Calculated properties

According to LDA, MoP$_2$ [Cmc2$_1$] has an atomic volume of 14 Å³ per atom. At the MS2 level, TiNb3Ru8Al4 [R-3m] (-1.2% biaxial strain in the (0001) plane) shows an atomic volume of 14 Å³ per atom. At the PBE level, a 2D sheet of GeS (-2% in-plane biaxial strain) shows an ionization energy of 4.8 eV. At the optB88-vdW level, In$_2$SeS [R3m] (biaxially strained by -0.75% in the (0001) plane) shows a computed smallest valence-to-conduction band gap at the same k-point of 0.389 eV. At the PET-OMAD-S (machine-learned potential) level, beta-Sn [I41/amd] shows a lowest zone-center optical phonon frequency (negative if imaginary) of 40.62 cm^-1. At the PBEsol level, CdZnS2 [P3m1] (+3% uniaxial strain along [11-20]) shows a computed smallest valence-to-conduction band gap at the same k-point of 1.121 eV. According to PBEsol, Si$_5$C$_3$Ge$_2$ [I$\bar{4}$m2] (biaxially strained by -1.5% in the (001) plane) has an atomic volume of 14 Å³ per atom. At the LDA level, Al$_2$PAs [P$\bar{4}$m2] shows an atomic volume of 21 Å³ per atom. Experimentally, unstrained ZnSe (F-43m) has a static permittivity of 9.2 (300 K). According to PBE, zinc-blende ZnSe [F-43m] (-4.5% biaxial strain in the (001) plane) (remark: doubtful) has a static dielectric constant of 10. According to rigid-ion Morse (force field), Zn$_4$GeSiO$_8$ [P3m1] has an atomic volume of 11 Å³ per atom. According to PBEsol, Al4PN3 [Cm] has a computed E$_{gap}$ of 0.2 eV. According to LDA, Ga$_2$InAs$_3$ [Imm2] (at 1 GPa) has an atomic volume of 24 Å³ per atom. According to PBEsol+D3, Cu$_3$Si [P$\bar{6}$m2] has a density of states within about 0.2 eV of the Fermi energy of 0.324 states/eV per atom. At the PBEsol level, AlPN$_2$ [C2/m] (remark: doubtful: it includes the strain energy of another functional's geometry) shows an E$_f$ of -0.6 eV atom⁻¹. At the PBEsol level, rhombohedral AlBiO$_3$ (biaxially strained by -1% in the (0001) plane) (remark: doubtful) shows a m$_h$* (harmonic average over directions) of 1.446 m₀. At the PBEsol level, AgNa$_2$I$_3$ [P$\bar{3}$m1] (biaxially strained by +0.8% in the (0001) plane) shows a strain energy of 0.370 meV atom⁻¹ and an average in-plane normal stress (+ tensile, − compressive) of 0.280 GPa.